Within PET-MAD-S 1.6 (machine-learned potential), orthorhombic magnesium silicon phosphide (MgSiP2) in Pna21, #33 (remark: without LO-TO splitting) is found to have a highest zone-center phonon frequency of 488 cm-1. TiMnGa in I4mm (on the lattice of VMnGa) was studied in PET-OMat-S (machine-learned potential) (remark: without LO-TO splitting), where its highest zone-center phonon frequency equals 348 cm-1.